* gas-phase abstraction channel Ru(cymene)(chd) + OH → Ru(cyclo[C(CH(CH2)(CH3))CHCHC(CH3)CHCH])(chd) + H2O, chd: 1,3-cyclohexadiene, cymene: p-cymene: transition-state theory with Eckart tunneling on ωB97M-V//ωB97X-D3(BJ) (remark: not checked against measurements) log10 per-collision reaction probability (HPL, 100 °C) -4.0, log10 per-collision reaction probability (HPL, 200 °C) -4.0, log10 per-collision reaction probability (HPL, 300 °C) -4.0, log10 per-collision reaction probability (HPL, 400 °C) -4.0
* gas-phase abstraction Ru(C6H6)(chd) + Br → Ru(cyclo[CH2CHCHCHCHCH])(C6H6) + HBr, chd: 1,3-cyclohexadiene: transition-state theory with Eckart tunneling on ωB97M-V//ωB97X-D3(BJ) (remark: not checked against measurements; overstated, as the saddle lies below the reactants; the pair may be trapped as a complex) log10 per-collision reaction probability (HPL, 100 °C) -1.0, log10 per-collision reaction probability (HPL, 200 °C) -1.5, log10 per-collision reaction probability (HPL, 300 °C) -1.8, log10 per-collision reaction probability (HPL, 400 °C) -2.0
* SiCl(CH3)3 + HI → SiClI(CH3)2 + CH4 (gas-phase protonolysis): transition-state theory with Eckart tunneling on ωB97M-V//ωB97X-D3(BJ) (remark: this method missed its lab check on rates) log10 per-collision reaction probability (HPL, 100 °C) -24.9, log10 per-collision reaction probability (HPL, 200 °C) -20.5, log10 per-collision reaction probability (HPL, 300 °C) -17.6, log10 per-collision reaction probability (HPL, 400 °C) -15.6
* gas-phase insertion pathway from AlF3 + SiHCl to Al(SiHClF)F2: transition-state theory with Eckart tunneling on ωB97M-V//ωB97X-D3(BJ) (remark: this method missed its lab check on rates; in ωB97M-V at 300 °C it's limited by collisions, so only an upper bound; overstated, as the saddle lies below the reactants; may be far slower at low pressure) log10 per-collision reaction probability (HPL, 100 °C) 0.0, log10 per-collision reaction probability (HPL, 200 °C) 0.0, log10 per-collision reaction probability (HPL, 300 °C) 0.0, log10 per-collision reaction probability (HPL, 400 °C) -0.1
* exchange reaction GeCl2(CH3)2(g) + Al(CH3)3(g) → GeCl(CH3)3(g) + Al(CH3)2Cl(g): transition-state theory with Eckart tunneling on ωB97M-V//ωB97X-D3(BJ) (remark: not checked against measurements) log10 per-collision reaction probability (HPL, 100 °C) -15.0, log10 per-collision reaction probability (HPL, 200 °C) -13.2, log10 per-collision reaction probability (HPL, 300 °C) -11.9, log10 per-collision reaction probability (HPL, 400 °C) -11.0
* gas-phase ligand exchange Ti(CH3)2Cp2 + AlCl3 → Ti(CH3)2CpCl + AlCpCl2: transition-state theory with Eckart tunneling on ωB97M-V//ωB97X-D3(BJ) (remark: not checked against measurements; a lower saddle may exist) log10 per-collision reaction probability (HPL, 100 °C) -8.8, log10 per-collision reaction probability (HPL, 200 °C) -8.2, log10 per-collision reaction probability (HPL, 300 °C) -7.7, log10 per-collision reaction probability (HPL, 400 °C) -7.4
* vapor-phase protolysis SiCl(CH3)2(N(CH3)2) + HCl → SiCl2(CH3)(N(CH3)2) + CH4: transition-state theory with Eckart tunneling on ωB97M-V//ωB97X-D3(BJ) (remark: this method missed its lab check on rates) log10 per-collision reaction probability (HPL, 100 °C) -26.0, log10 per-collision reaction probability (HPL, 200 °C) -21.4, log10 per-collision reaction probability (HPL, 300 °C) -18.4, log10 per-collision reaction probability (HPL, 400 °C) -16.3
* gas-phase abstraction Pt(CH3)3Cp + NH2 → Pt(CH2)(CH3)2Cp + NH3: transition-state theory with Eckart tunneling on ωB97M-V//ωB97X-D3(BJ) (remark: not checked against measurements) log10 per-collision reaction probability (HPL, 100 °C) -7.2, log10 per-collision reaction probability (HPL, 200 °C) -6.7, log10 per-collision reaction probability (HPL, 300 °C) -6.3, log10 per-collision reaction probability (HPL, 400 °C) -6.0
* the gas-phase protolysis Al(CH3)3 + PH3 → Al(CH3)2(PH2) + CH4: transition-state theory with Eckart tunneling on ωB97M-V//ωB97X-D3(BJ) (remark: this method missed its lab check on rates) log10 per-collision reaction probability (HPL, 100 °C) -17.1, log10 per-collision reaction probability (HPL, 200 °C) -14.5, log10 per-collision reaction probability (HPL, 300 °C) -12.6, log10 per-collision reaction probability (HPL, 400 °C) -11.3
* gas-phase protolysis MoCp2Cl2 + N2H4 → Mo(NH2NH)CpCl2 + CpH: transition-state theory with Eckart tunneling on ωB97M-V//ωB97X-D3(BJ) (remark: this method missed its lab check on rates; needs a change of spin, so may be far slower; a far lower saddle may exist) base-10 logarithm of the probability of reaction per collision on the triplet surface at 100 °C in the high-pressure limit -18.9, base-10 logarithm of the probability of reaction per collision on the triplet surface at 200 °C in the high-pressure limit -16.0, base-10 logarithm of the probability of reaction per collision on the triplet surface at 300 °C in the high-pressure limit -14.1, base-10 logarithm of the probability of reaction per collision on the triplet surface at 400 °C in the high-pressure limit -12.8
* gas-phase reaction Ru(CH2CHCHCH2)(C6H5C2H5) + NH2 ⟶ Ru(cyclo[C(CHCH3)CHCHCHCHCH])(CH2CHCHCH2) + NH3, an abstraction, PhEt: ethylbenzene: transition-state theory with Eckart tunneling on ωB97M-V//ωB97X-D3(BJ) (remark: not checked against measurements) log10 per-collision reaction probability (HPL, 100 °C) -6.6, log10 per-collision reaction probability (HPL, 200 °C) -6.3, log10 per-collision reaction probability (HPL, 300 °C) -6.0, log10 per-collision reaction probability (HPL, 400 °C) -5.7
* abstraction reaction ReCl5 + CH3 → ReCl4 + CH3Cl in the gas phase: transition-state theory with Eckart tunneling on ωB97M-V//ωB97X-D3(BJ) (remark: not checked against measurements; strong spin-orbit coupling is left out) log10 per-collision reaction probability (HPL, 100 °C) -4.1, log10 per-collision reaction probability (HPL, 200 °C) -3.9, log10 per-collision reaction probability (HPL, 300 °C) -3.7, log10 per-collision reaction probability (HPL, 400 °C) -3.5
* SiCl4 + (CH3)2NNH2 → SiCl3NHN(CH3)2 + HCl (gas-phase protonolysis): transition-state theory with Eckart tunneling on ωB97M-V//ωB97X-D3(BJ) (remark: this method missed its lab check on rates) log10 per-collision reaction probability (HPL, 100 °C) -15.1, log10 per-collision reaction probability (HPL, 200 °C) -13.1, log10 per-collision reaction probability (HPL, 300 °C) -11.8, log10 per-collision reaction probability (HPL, 400 °C) -10.9
* the gas-phase protolysis W(CH3O)Cl5 + CH3OH → W(CH3O)2Cl4 + HCl: transition-state theory with Eckart tunneling on ωB97M-V//ωB97X-D3(BJ) (ωB97X-V for some structures) (remark: this method missed its lab check on rates; part of the path wasn't followed, so the barrier may be higher) log10 per-collision reaction probability (HPL, 100 °C) -14.2, log10 per-collision reaction probability (HPL, 200 °C) -12.5, log10 per-collision reaction probability (HPL, 300 °C) -11.3, log10 per-collision reaction probability (HPL, 400 °C) -10.5
* the gas-phase protolysis MoOCl2I2 + HI → MoOClI3 + HCl: transition-state theory with Eckart tunneling on ωB97M-V//ωB97X-D3(BJ) (remark: this method missed its lab check on rates) log10 per-collision reaction probability (HPL, 100 °C) -11.6, log10 per-collision reaction probability (HPL, 200 °C) -10.2, log10 per-collision reaction probability (HPL, 300 °C) -9.2, log10 per-collision reaction probability (HPL, 400 °C) -8.5
* the gas-phase abstraction Ti(N(CH3)2)2Cl2 + CH3 → Ti(CH3NCH2)(N(CH3)2)Cl2 + CH4: transition-state theory with Eckart tunneling on ωB97M-V//ωB97X-D3(BJ) (remark: not checked against measurements) log10 per-collision reaction probability (HPL, 100 °C) -8.6, log10 per-collision reaction probability (HPL, 200 °C) -7.9, log10 per-collision reaction probability (HPL, 300 °C) -7.3, log10 per-collision reaction probability (HPL, 400 °C) -6.8
* protonolysis reaction NbBr5 + (CH3)3CNH2 → Nb((CH3)3CNH)Br4 + HBr in the gas phase: transition-state theory with Eckart tunneling on ωB97M-V//ωB97X-D3(BJ) (remark: this method missed its lab check on rates) log10 per-collision reaction probability (HPL, 100 °C) -11.0, log10 per-collision reaction probability (HPL, 200 °C) -10.0, log10 per-collision reaction probability (HPL, 300 °C) -9.4, log10 per-collision reaction probability (HPL, 400 °C) -8.9
* MoO2(OH)Cl + H2O → MoO2(OH)2 + HCl (gas-phase protonolysis): transition-state theory with Eckart tunneling on ωB97M-V//ωB97X-D3(BJ) (remark: this method missed its lab check on rates) log10 per-collision reaction probability (HPL, 100 °C) -10.8, log10 per-collision reaction probability (HPL, 200 °C) -9.5, log10 per-collision reaction probability (HPL, 300 °C) -8.6, log10 per-collision reaction probability (HPL, 400 °C) -8.0
* oxygen atom transfer between IrH(PF3)3 and N2O to give IrH(O)(PF3)3 and N2 in the gas phase: transition-state theory with Eckart tunneling on ωB97M-V//ωB97X-D3(BJ) (remark: this method missed its lab check on rates; needs a change of spin, so may be far slower; strong spin-orbit coupling is left out; a far lower saddle may exist) base-10 logarithm of the high-pressure-limit probability of reaction per collision on the singlet potential energy surface at 100 °C -25.8, base-10 logarithm of the high-pressure-limit probability of reaction per collision on the singlet potential energy surface at 200 °C -21.3, base-10 logarithm of the high-pressure-limit probability of reaction per collision on the singlet potential energy surface at 300 °C -18.4, base-10 logarithm of the high-pressure-limit probability of reaction per collision on the singlet potential energy surface at 400 °C -16.3
* gas-phase oxygen transfer MoCp2 + N2O → MoOCp2 + N2: transition-state theory with Eckart tunneling on ωB97M-V//ωB97X-D3(BJ) (remark: this method missed its lab check on rates; spin-contaminated; needs a change of spin, so may be far slower; another path, which needs no crossing of spins, may set the rate; overstated, as the saddle lies below the reactants; a far lower saddle may exist) base-10 logarithm of the high-pressure-limit probability of reaction per collision on the singlet potential energy surface at 100 °C -0.8, base-10 logarithm of the high-pressure-limit probability of reaction per collision on the singlet potential energy surface at 200 °C -1.6, base-10 logarithm of the high-pressure-limit probability of reaction per collision on the singlet potential energy surface at 300 °C -2.2, base-10 logarithm of the high-pressure-limit probability of reaction per collision on the singlet potential energy surface at 400 °C -2.5
* the gas-phase protolysis MgCp2 + CH3OH → Mg(CH3O)Cp + CpH: transition-state theory with Eckart tunneling on ωB97M-V//ωB97X-D3(BJ) (remark: this method missed its lab check on rates) log10 per-collision reaction probability (HPL, 100 °C) -7.1, log10 per-collision reaction probability (HPL, 200 °C) -6.5, log10 per-collision reaction probability (HPL, 300 °C) -6.1, log10 per-collision reaction probability (HPL, 400 °C) -5.8
* gas-phase protolysis NbH3Cp2 + HI → NbH3CpI + CpH: transition-state theory with Eckart tunneling on ωB97M-V//ωB97X-D3(BJ) (remark: this method missed its lab check on rates; one step's saddle wasn't found in DFT) log10 per-collision reaction probability (HPL, 100 °C) -23.9, log10 per-collision reaction probability (HPL, 200 °C) -19.6, log10 per-collision reaction probability (HPL, 300 °C) -16.8, log10 per-collision reaction probability (HPL, 400 °C) -14.8
* gas-phase protolysis Ir(MeCp)(chd) + HBr → Ir(chd)Br + MeCpH, MeCpH: 1-methylcyclopentadiene, chd: 1,3-cyclohexadiene: transition-state theory with Eckart tunneling on ωB97M-V//ωB97X-D3(BJ) (remark: this method missed its lab check on rates) log10 per-collision reaction probability (HPL, 100 °C) -17.9, log10 per-collision reaction probability (HPL, 200 °C) -15.1, log10 per-collision reaction probability (HPL, 300 °C) -13.2, log10 per-collision reaction probability (HPL, 400 °C) -11.9
* gas-phase protolysis WH2Cp2 + CH3C(O)OH → WH(CH3C(O)O)Cp2 + H2: transition-state theory with Eckart tunneling on ωB97M-V//ωB97X-D3(BJ) (remark: this method missed its lab check on rates) log10 per-collision reaction probability (HPL, 100 °C) -27.1, log10 per-collision reaction probability (HPL, 200 °C) -22.5, log10 per-collision reaction probability (HPL, 300 °C) -19.4, log10 per-collision reaction probability (HPL, 400 °C) -17.2